Calculated properties

[the Bethe-Salpeter equation (on r2SCAN's bands)] H6Si5O2F4 (P1): BSE binding energy of the lowest singlet exciton = 1.628 eV, energy separation from S_1 to the first bright excitonic state = 0.000 meV, offset above S_1 of the lowest singlet exciton that is not optically dark = 0.000 meV, first bright exciton's total oscillator strength = 4.37 per nm³, polarization-maximized oscillator strength of the lowest bright excitonic transition = 13.1 per nm³, ΔE_ST = 498.9 meV
[HSE06] rocksalt BaTe: total magnetic moment per atom = 0.00 Bohr magnetons per atom
[r2SCAN] K8Cr4UO18(NO3)2 (P-1): static dielectric constant κ = 7.0
[strained cells' stresses (r2SCAN+rVV10)] Tl3SCl (C2/m): longitudinal elastic modulus (AMSET input) = 32 GPa
[r2SCAN] antiperovskite Y3TlC (Pm-3m): theoretical density = 6.77 g cm⁻³, electronic DOS g(E_F) = 0.06 per eV per atom
[r2SCAN+D4] LiCd2BrCl4 (P-3m1): theoretical density = 3.82 g cm⁻³, energy relative to competing phases = 18 meV atom⁻¹
[r2SCAN] half-Heusler LiCdP (F-43m): total magnetic moment per atom = 0.00 Bohr magnetons per atom
[HSE06] RbZn(SO4)Cl (P21/c): computed smallest direct gap = 6.59 eV
[PBEsol with the coupling to phonons] NaAuIn2 (Cmcm): electronic heat capacity coefficient γ_el = 4.39 mJ/(mol K²)
[r2SCAN] HfS3 (P21/m): theoretical density = 5.38 g cm⁻³, energy relative to competing phases = -18 meV atom⁻¹, atomisation energy per atom = 5.18 eV/atom; vs measured: density = 5.7 g/cm³
[r2SCAN+rVV10] LaH (Fm-3m): volume = 17.9 Å^3/atom
[r2SCAN+rVV10] CsLuInAsTe2 (Cmcm): volume = 33.9 Å^3/atom
[LAK] BeSiAsP (Pmm2): total magnetic moment per atom = 0.00 Bohr magnetons per atom
[r2SCAN] LaYO2Te (Cmcm): volume = 20.9 Å^3/atom
[r2SCAN] PaAu2Cd (Fm-3m) (remark: the magnetic order is undecided): max. atomic moment = 0.58 μB, spontaneous magnetization = 0.00 T, absolute spin polarisation at the Fermi level = 0.0 %, min(E_non-FM) − E_FM = -2 meV per magnetic atom
[HSE06] NaGaO2 (Pna21): computed band gap E_g = 4.69 eV
[GW (G0W0 from r2SCAN)] 1T-ZrS2: computed band gap E_g = 1.94 eV; vs measured: band gap = 1.7 eV
[r2SCAN] LiTlCdO3 (Pmn21): total magnetic moment per atom = 0.00 Bohr magnetons per atom
[r2SCAN] Rb4BaW3O12 (P63): total magnetic moment per atom = 0.00 Bohr magnetons per atom
[HSE06] RbSO3Br (P-3m1): computed band gap E_g = 5.39 eV
[r2SCAN] RhCd2 (I4/mmm): theoretical density = 10.17 g cm⁻³, atomisation energy per atom = 2.66 eV/atom, electronic DOS g(E_F) = 0.28 per eV per atom
[the Wannier-Mott model (on r2SCAN's masses and permittivity)] BaCu2SnTe4 (Ama2): exciton radius in the hydrogenic Wannier-Mott model = 22.3 Å, Wannier-Mott exciton binding energy = 0.029 eV
[r2SCAN] YbCdPb (P63mc): electrical resistivity of a square nanowire 8 nm wide at room temperature (r2SCAN) = 69.2 μΩ cm
[r2SCAN] Rb2SrGeSe4 (P21212): volume = 35.3 Å^3/atom
[r2SCAN+rVV10] SrPd2Bi2 (P21/m): volume = 25.1 Å^3/atom
[HSE06] LiHg2TaF8 (C2/c): total magnetic moment per atom = 0.00 Bohr magnetons per atom
[PBEsol with the coupling to phonons] ThTl3 (Pm-3m): electronic heat capacity coefficient γ_el = 7.90 mJ/(mol K²)
[r2SCAN] RhSbAs (P21/c): ε_∞ (r2SCAN) = 25.94
[PBEsol] NbNi6Sb (P-6m2): ρ(300 K) = 36.6 μΩ cm
[r2SCAN+rVV10] Gd2SbO4Br (P4/mmm): max. atomic moment = 6.80 μB, spontaneous magnetization = 0.00 T, min(E_non-FM) − E_FM = -1 meV per magnetic atom
[HSE06] NaScF4 (P4/nbm): computed smallest direct gap = 8.54 eV
[r2SCAN+rVV10] CaBi2 (Cmcm): integrated solar absorptance A_sol of an optically flat surface = 35 %, quasi-static Q_LSPR (−ε_1/ε_2) at 633 nm = 0.29, reflectance R at λ = 633 nm = 61 %, T_vis (daylight, 10 nm thick film) = 26 %, reflectance contrast between polarisations at 633 nm = 13 points